Simulation summary

KBiBeF6 (P2_1/m, no. 11) by r2SCAN meta-GGA → formation energy -3.05 eV per atom
Mn2Pd3Au2 (C2/m, no. 12) by r2SCAN meta-GGA → formation energy -0.37 eV per atom
Eu2AuGe3 (Fmmm) by r2SCAN meta-GGA → formation energy -0.75 eV per atom
beta-Mn-type Mo3Al2C by r2SCAN meta-GGA → formation energy -0.20 eV per atom
Cu2Cd(SeO3)2Cl2 (C2/c, no. 15) by r2SCAN+U → formation energy -1.00 eV per atom
Ba2SrCaAg (P4/mmm, no. 123) by r2SCAN meta-GGA → formation energy -0.06 eV per atom
CaCu3Ga2 (P6/mmm, no. 191) by r2SCAN meta-GGA → formation energy -0.28 eV per atom
Sc2MgSn2 (P4/mbm, no. 127) by r2SCAN meta-GGA → formation energy -0.55 eV per atom
MgSc2NbN4 (P2/m, no. 10) by r2SCAN meta-GGA → formation energy -1.72 eV per atom
LaScNi2Ge2 (P-3m1) by r2SCAN meta-GGA → formation energy -0.84 eV per atom
Cd2OSe (Pnma, no. 62) by r2SCAN meta-GGA → formation energy -0.90 eV per atom
LaGa5 (I4/mmm, no. 139) by r2SCAN meta-GGA → formation energy -0.47 eV per atom